Simulation summary

Formula; Space group; System; observed; Functional; Result
strontium acetylide-I; -; -; a = 4.11, c = 6.68 Å (tetragonal), density = 3.19 g/cm³ (pycnometry); DFT-PBE; "cell parameter a 4.118 angstrom; lattice parameter c 6.806 angstrom; calculated density 3.212 g/cm^3; mean nearest-neighbour distance 1.765 angstrom"
SnO₂ (tin(IV) oxide); P4₂/nmc, #137; -; SnO2 (tetragonal, P42/mnm): density = 7 g/cm³; DFT-PBEsol; "cell parameter a 3.559 angstrom; lattice parameter c 5.403 angstrom; calculated density 7.314 g/cm^3; mean nearest-neighbour distance 2.034 angstrom"
Pb₂ZrTiO₆ (lead zirconate titanate 50/50); P4mm, #99; biaxially strained by -3.6% in the (110) plane; -; DFT-PBEsol; "cell parameter a 5.607 angstrom; lattice parameter c 4.118 angstrom; calculated density 8.347 g/cm^3; mean nearest-neighbour distance 2.025 angstrom; smallest first-neighbour distance of zirconium 1.963 angstrom; longest center-to-vertex distance in the Zr coordination polyhedron 2.155 angstrom"
ZrWO5; Pm; -; -; DFT-PBEsol; "cell parameter a 3.883 angstrom; cell length b 3.794 angstrom; lattice parameter c 6.572 angstrom; calculated density 6.149 g/cm^3; mean nearest-neighbour distance 1.897 angstrom; conventional unit-cell parameter β 97.88 degrees"